| crystal | case | method | remark | result |
|---|---|---|---|---|
| MoF5 + SiH2Cl2 → MoClF4 + SiH2ClF TS (ligand exchange, gas phase) | doublet reaction channel | ωB97X-D3(BJ) | - | magnitude of the imaginary frequency 177 cm-1; total Hirshfeld charge on the first reactant's atoms 0.00 e; net spin population on the first reactant's atoms 0.96 |
| H-terminated Si(111) (one H per surface Si atom) | reaction Si-H* + AlMe2(OiPr) → Si-AlMe(OiPr)* + CH4 (ligand exchange on a hydrogen-ended surface), simulation cell of area 1.15 nm² | HSE06-D3(BJ)//r²SCAN+rVV10 | not checked against measurements | adsorption energy before reaction (negative if bound) -0.64 eV; reaction energy (from the separated reactants to the separated products) -0.88 eV; reaction energy (from the separated reactants to the adsorbed products, before desorption) -1.06 eV; desorption energy of the gaseous product 0.18 eV |
| ZrO2 in the polar orthorhombic Pca2_1 structure with Si replacing 6.25% of the cations, the dopants filling adjacent (001) cation planes of the polar phase in turn | homogeneous switching, Pca2_1 → Pbcm → Pca2_1 with O crossing the cation planes, stress-free Zr30Si2O64 cell | HSE06 on r²SCAN+rVV10 geometries | not checked against measurements | switching barrier 181.7 meV per formula unit |
| bare Ru(0001) surface | reaction Ti(NMe2)4 → Ti(NMe2)3* + NMe2* (Ti(NMe2)4 = tetrakis(dimethylamido)titanium) at a full inhibitor layer of bis(dimethylamino)dimethylsilane (bound by SiMe2(NMe2)2 → SiC6H17N2* + ½ H2; 1.9 per nm²), supercell area 1.57 nm², p_gas = 10 Pa | transition-state theory on optB88-vdW//r²SCAN+rVV10 | not checked against measurements; a structure isn't fully relaxed; from a constrained structure, not a true saddle; the inhibitors move aside, over an unknown barrier; with estimated vibrations | log10 of the rate constant of the reaction from the adsorbed state in s⁻¹ (250 °C) -17.0 |